Computed values

TiCuAl(11-20) surface in P-6m2, No. 187, 10.5 Å slab; r2SCAN+rVV10; work function φ 4.52 eV
Co4PdNi(010) surface in Amm2, No. 38, 6.4 Å slab; r2SCAN; work function φ 4.47 eV
SrSc4Ni5 in P4/mmm, (110) surface, 4.5 Å film; HSE06; work function φ 2.81 eV
tellurium (Te) in Pm-3m, No. 221, (001) face, 9.7 Å slab; mBEEF (remark: doubtful); work function φ 4.67 eV; vs observed: Te (hexagonal, P3121): work function 4.95 eV
PtNi5(110) surface in P4/mmm, No. 123, 3.6 Å slab; PBEsol; work function φ 5.33 eV
Ti2MoAu in P4/mmm, (110) surface, 9.1 Å film; r2SCAN; work function φ 4.38 eV
Ti2Si(10-10) surface in P-62m, No. 189, 11.8 Å slab; PBEsol; work function φ 4.01 eV
Hf4C2AsTe(11-20) surface in P-6m2, No. 187, 8.6 Å slab; r2SCAN; work function φ 3.97 eV
SrCo2Ga2 in P4/nmm, (100) surface, 8.3 Å film; r2SCAN (remark: doubtful); work function φ 3.49 eV
Ti2GeN(11-20) surface in R-3m, No. 166, 7.5 Å slab; LDA; work function φ 3.44 eV
Ta8Rh, (110)-cut slab, ≈14 Å thick, Ta → Nb substitution at the outermost Ta sites; PBEsol; work function φ 4.63 eV
CN, (010)-cut slab, ≈11 Å thick, C → Si substitution at the outermost C sites; HSE06 (remark: doubtful: this k-mesh is coarse for a metal); work function φ 5.50 eV
Co2AlSi, (110) film, about 8 Å thick (on the ordered crystal's own axes); vdW-DF-C09 (remark: doubtful); work function φ 4.90 eV
Zr4GeC2S in P-6m2, (11-20) surface, 8.4 Å film; r2SCAN; work function φ 3.20 eV
TiHg in P4/mmm, (110) surface, 12.7 Å film; PBEsol (remark: doubtful); work function φ 4.21 eV
neodymium monotelluride (NdTe), (001)-cut slab, ≈10 Å thick, Nd → Y substitution at the outermost Nd sites; PBEsol+SOC; work function φ 3.11 eV